Calculations on LuAlGa2O6 (Cm) with MACE-MPA-0 (machine-learned potential) (remark: doubtful: the cell and its end members may not have kept one structure) yield an alloy formation enthalpy from the Cm parent compounds AlGa3O6 and Lu3AlO6 of 14.38 meV atom⁻¹.